Cd₃HgS₄ (P3m1), on the lattice of HgZn3S4
functional: DFT (LDA)
mean electron mass: 0.08 electron masses

hafnium oxide (Pca2₁)
functional: DFT (PBE)
mean electron mass: 2.01 electron masses

La2RuBiO6 (Fm-3m)
functional: AM05
net moment: 0.09 μB per atom

TiZrHf₂O₈ (Pmm2)
functional: GW (G0W0@PBE)
calculated band gap: 3.98 eV

Ga₂Ni₂Y₂O₉ (Pbam)
functional: PBE+U
energy of formation: -2.32 eV per atom

Zn2TeSe (P-4m2), +0.5% biaxial strain in the (100) plane
functional: DFT (PBE)
energy relative to the unstrained cell: 0.390 meV/atom
mean in-plane stress, positive in tension: 0.471 GPa

VHf₂Y (Pmm2)
functional: optB88-vdW
density of states within about 0.2 eV of the Fermi level: 1.115 states/eV per atom
mean Fermi velocity: 2.240 10⁵ m/s
spin polarisation near the Fermi level: 5.36 %
largest spin moment on one atom: 1.779 μB

HfGeSi₂O₈ (Immm), on the lattice of HfSnSi2O8
functional: RPBE
calculated smallest direct gap: 1.128 eV